PbSiC3 (R3m) | r2SCAN+rVV10 | ΔH_f: 1.15 eV per atom
SrPdBi2O6 (R3) | vdW-DF2 (remark: doubtful: the cell is unstable against strain in DFT) | VRH shear modulus G: 17.22 GPa | Young's modulus E in the Hill approximation: 48.56 GPa | C11: 130.2 GPa | C12: 108.2 GPa | C13: 66.92 GPa | C33: 99.27 GPa